Ge(111), with one H on each top Ge atom, etch step (*Ge)3GeH + HCl(g) → (*Ge)3GeCl + H2(g) (HCl replacing H), 1.25 nm² cell | transition-state theory on r2SCAN+rVV10 (remark: this method missed its lab check on barriers) | base-10 logarithm of the reaction rate in s⁻¹ per unoccupied site, starting from the gaseous reactant at 1 Torr and 25 °C -13.9 | base-10 logarithm of the reaction rate in s⁻¹ per unoccupied site, starting from the gaseous reactant at 1 Torr and 250 °C -6.2 | base-10 logarithm of the reaction rate in s⁻¹ per unoccupied site, starting from the gaseous reactant at 1 Torr and 600 °C -2.0 | log10 of the rate constant in s⁻¹ for reaction from the adsorbed state at 25 °C -6.9
Si(111) with a single hydrogen atom chemisorbed on each first-layer silicon atom, etch step (*Si)SiH2F + H2O(g) → *SiH + SiH2F(OH)(g) (H2O breaking the last Si-Si back bond), 1.15 nm² cell | transition-state theory on RPBE//r2SCAN+rVV10 (remark: r2SCAN+rVV10 missed its lab check on barriers) | base-10 logarithm of the reaction rate in s⁻¹ per unoccupied site, starting from the gaseous reactant at 1 Torr and 25 °C -19.2 | base-10 logarithm of the reaction rate in s⁻¹ per unoccupied site, starting from the gaseous reactant at 1 Torr and 250 °C -10.1 | base-10 logarithm of the reaction rate in s⁻¹ per unoccupied site, starting from the gaseous reactant at 1 Torr and 600 °C -5.1
OH-terminated SiO2(101) (α-cristobalite, single silanols, 4.9 OH nm⁻²), etch step (*O)2GeF2 + HCl(g) → (*O)GeClF2 + *OH (HCl breaking the Ge-O back bond; once the site has reacted with 1 HF; Ge in place of the reacting Si atom), 1.63 nm² cell | transition-state theory on rev-vdW-DF2//r2SCAN+rVV10 (remark: r2SCAN+rVV10 missed its lab check on barriers) | base-10 logarithm of the reaction rate in s⁻¹ per unoccupied site, starting from the gaseous reactant at 1 Torr and 25 °C -6.8 | base-10 logarithm of the reaction rate in s⁻¹ per unoccupied site, starting from the gaseous reactant at 1 Torr and 250 °C -2.9 | base-10 logarithm of the reaction rate in s⁻¹ per unoccupied site, starting from the gaseous reactant at 1 Torr and 600 °C -0.7 | log10 of the rate constant in s⁻¹ for reaction from the adsorbed state at 25 °C -2.8 | log10 of the rate constant in s⁻¹ for reaction from the adsorbed state at 250 °C 3.6 | log10 of the rate constant in s⁻¹ for reaction from the adsorbed state at 600 °C 7.0
otherwise H-passivated 4H-SiC(0001) surface with bilayer-high steps, reaction CH3Cl(g) → CH3* + Cl* (dissociative adsorption; CH3 goes to the C atom and Cl to the Si atom) at an atom of a step's edge and a top atom bonded to it (bare C and bare Si), 2.62 nm² cell | transition-state theory on HSE06-D3(BJ)//r2SCAN+rVV10 (remark: r2SCAN+rVV10 missed its lab check on barriers) | log₁₀ of the rate of crossing the barrier from the gas, per free site, in s⁻¹, at p = 1 Torr and T = 1100 °C 3.1 | log₁₀ of the rate of crossing the barrier from the gas, per free site, in s⁻¹, at p = 1 Torr and T = 1350 °C 3.3 | log₁₀ of the rate of crossing the barrier from the gas, per free site, in s⁻¹, at p = 1 Torr and T = 1600 °C 3.5 | log10 of the rate constant in s⁻¹ from the adsorbed state at 1100 °C 10.4 | log10 of the rate constant in s⁻¹ from the adsorbed state at 1350 °C 11.0 | log10 of the rate constant in s⁻¹ from the adsorbed state at 1600 °C 11.4
hydrogen-covered silicon (001) 2×1 surface, reaction SiH4(g) + H* → SiH3* + H2(g) (exchange with a surface group; the two bonds swap partners) at a surface Ge atom next to Ge, 2.36 nm² cell | transition-state theory on rev-vdW-DF2//r2SCAN+rVV10 (remark: not checked against measurements) | log₁₀ of the rate of crossing the barrier from the gas, per free site, in s⁻¹, at p = 1 Torr and T = 400 °C -12.2 | log₁₀ of the rate of crossing the barrier from the gas, per free site, in s⁻¹, at p = 1 Torr and T = 600 °C -8.5 | log₁₀ of the rate of crossing the barrier from the gas, per free site, in s⁻¹, at p = 1 Torr and T = 800 °C -6.1 | log₁₀ of the rate of crossing the barrier from the gas, per free site, in s⁻¹, at p = 1 Torr and T = 1000 °C -4.5
bare (-111) surface of monoclinic HfO2, etch step CH2F2(g) → CH2F (on 1 Hf and 1 O) + F (on 1 Hf) (CH2F2 breaking its C-F bond), 1.31 nm² cell | transition-state theory on ωB97M-V//r2SCAN+rVV10 (remark: not checked against measurements) | log10 of the rate per vacant site in s⁻¹ for barrier crossing from the gas phase, 1 Torr and 250 °C -4.6 | log10 of the rate per vacant site in s⁻¹ for barrier crossing from the gas phase, 1 Torr and 600 °C -2.0 | log10 of the rate constant (s⁻¹) from the adsorbed state at 25 °C -11.0 | log10 of the rate constant (s⁻¹) from the adsorbed state at 250 °C -0.7 | log10 of the rate constant (s⁻¹) from the adsorbed state at 600 °C 4.8
clean 2×1-reconstructed Si(001) surface with one P atom at the nearest like surface site to which the reaction site is not bonded, reaction Si2H6(g) → Si2H5* + H* (dissociative adsorption) at the two atoms of one dimer (bare Si and bare Si), 2.36 nm² cell | transition-state theory on rev-vdW-DF2//r2SCAN+rVV10 (remark: r2SCAN+rVV10 missed its lab check on barriers) | log₁₀ of the rate of crossing the barrier from the gas, per free site, in s⁻¹, at p = 1 Torr and T = 400 °C 3.1 | log₁₀ of the rate of crossing the barrier from the gas, per free site, in s⁻¹, at p = 1 Torr and T = 600 °C 2.7 | log₁₀ of the rate of crossing the barrier from the gas, per free site, in s⁻¹, at p = 1 Torr and T = 800 °C 2.5 | log₁₀ of the rate of crossing the barrier from the gas, per free site, in s⁻¹, at p = 1 Torr and T = 1000 °C 2.3 | log10 of the rate constant in s⁻¹ from the adsorbed state at 400 °C 9.4 | log10 of the rate constant in s⁻¹ from the adsorbed state at 600 °C 9.9
adsorbate-free GaAs(111)A in its (2×2) phase, reaction SiH4(g) → SiH3* + H* (dissociative adsorption; SiH3 goes to the As atom and H to the Ga atom) at two bonded surface atoms (bare Ga and bare As), 1.66 nm² cell | transition-state theory on RPBE//r2SCAN+rVV10 (remark: r2SCAN+rVV10 missed its lab check on barriers; a higher saddle may lie on the way) | log₁₀ of the rate of crossing the barrier from the gas, per free site, in s⁻¹, at p = 1 Torr and T = 400 °C -8.8 | log₁₀ of the rate of crossing the barrier from the gas, per free site, in s⁻¹, at p = 1 Torr and T = 550 °C -6.8 | log₁₀ of the rate of crossing the barrier from the gas, per free site, in s⁻¹, at p = 1 Torr and T = 700 °C -5.4
clean In0.5Ga0.5P (110), reaction AsH3(g) → AsH2* + H* (dissociative adsorption; AsH2 goes to the Ga atom and H to the P atom) at two bonded surface atoms (bare Ga and bare P), 1.36 nm² cell | transition-state theory on r2SCAN+rVV10 (remark: this method missed its lab check on barriers; one random arrangement of the alloy) | log₁₀ of the rate of crossing the barrier from the gas, per free site, in s⁻¹, at p = 1 Torr and T = 400 °C -0.3 | log₁₀ of the rate of crossing the barrier from the gas, per free site, in s⁻¹, at p = 1 Torr and T = 550 °C 0.3 | log₁₀ of the rate of crossing the barrier from the gas, per free site, in s⁻¹, at p = 1 Torr and T = 700 °C 0.7 | log10 of the rate constant in s⁻¹ from the adsorbed state at 400 °C 5.4 | log10 of the rate constant in s⁻¹ from the adsorbed state at 550 °C 6.7 | log10 of the rate constant in s⁻¹ from the adsorbed state at 700 °C 7.6
H-covered InP(001)-2×2, reaction SiH4(g) + H* → SiH3* + H2(g) (exchange with a surface group; the molecule's H atom bonds to the surface group's H atom, and the rest of the molecule stays on the surface) at a surface P atom, one H on each dimer, 1.39 nm² cell | transition-state theory on RPBE//r2SCAN+rVV10 (remark: not checked against measurements) | log₁₀ of the rate of crossing the barrier from the gas, per free site, in s⁻¹, at p = 1 Torr and T = 400 °C -9.9 | log₁₀ of the rate of crossing the barrier from the gas, per free site, in s⁻¹, at p = 1 Torr and T = 550 °C -7.5 | log₁₀ of the rate of crossing the barrier from the gas, per free site, in s⁻¹, at p = 1 Torr and T = 700 °C -5.8
(0001) surface of β-Si3N4 with 6.0 NH2 nm⁻² and 6.0 NH nm⁻², etch step (*N)2(*NH)Si(NH2) + HI(g) → (*N)2(*NH)SiI + NH3(g) (HI replacing NH2), 1.50 nm² cell | transition-state theory on ωB97M-V//r2SCAN+rVV10 with a CCSD(T) cluster correction (remark: r2SCAN+rVV10 missed its lab check on barriers; a higher saddle may lie on the way; the saddle covers only a later part of the step; the saddle may be that of another motion) | log10 of the rate per vacant site in s⁻¹ for barrier crossing from the gas phase, 1 Torr and 25 °C -15.9 | log10 of the rate per vacant site in s⁻¹ for barrier crossing from the gas phase, 1 Torr and 250 °C -7.7 | log10 of the rate per vacant site in s⁻¹ for barrier crossing from the gas phase, 1 Torr and 600 °C -3.3 | log k (k in s⁻¹) for barrier crossing from the initial state at 25 °C -20.4 | log k (k in s⁻¹) for barrier crossing from the initial state at 250 °C -5.7 | log k (k in s⁻¹) for barrier crossing from the initial state at 600 °C 2.2
bare Ru(0001), reaction NH3 → NH2* + H* (dissociative adsorption), 1.01 nm² cell | transition-state theory on r2SCAN+rVV10 (remark: this method missed its lab check on barriers) | log₁₀ of the rate of crossing the barrier from the gas, per free site, in s⁻¹, at p = 1 Torr and T = 400 °C 3.3 | log10 of the rate constant in s⁻¹ from the adsorbed state at 100 °C -2.2 | log10 of the rate constant in s⁻¹ from the adsorbed state at 200 °C 0.9 | log10 of the rate constant in s⁻¹ from the adsorbed state at 300 °C 2.9 | log10 of the rate constant in s⁻¹ from the adsorbed state at 400 °C 4.3
AlN(10-10), outermost Al atoms each bonded to one NH2, outermost N atoms each bonded to one H, reaction N-H* + SiH2Cl2 → N-SiH2Cl* + HCl (first ligand exchange), 0.93 nm² cell | transition-state theory on HSE06-D3(BJ)//r2SCAN+rVV10 (remark: r2SCAN+rVV10 missed its lab check on barriers; a barrierless path may exist; a higher saddle may lie on the way; the saddle may be that of another motion) | log₁₀ of the rate of crossing the barrier from the gas, per free site, in s⁻¹, at p = 1 Torr and T = 200 °C -1.8 | log₁₀ of the rate of crossing the barrier from the gas, per free site, in s⁻¹, at p = 1 Torr and T = 300 °C -1.4 | log₁₀ of the rate of crossing the barrier from the gas, per free site, in s⁻¹, at p = 1 Torr and T = 400 °C -1.0 | log10 of the rate constant in s⁻¹ from the adsorbed state at 100 °C -5.1 | log10 of the rate constant in s⁻¹ from the adsorbed state at 200 °C -1.1 | log10 of the rate constant in s⁻¹ from the adsorbed state at 300 °C 1.5